r2SCAN+SOC gives Pt5In [P-62m] (+1.6% biaxial strain in the (0001) plane, other dimensions held) a density of states within about 0.2 eV of the Fermi energy of 0.928 states/eV per atom, an elastic strain energy of 11.88 meV/atom and a ⟨σ<sub>∥</sub>⟩ (tension positive) of 7.032 GPa.

B3PW91 predicts that TiCu<sub>4</sub>Te<sub>4</sub> [I-42m, tetragonal] has a mean atomic volume of 24.4 Å³/atom.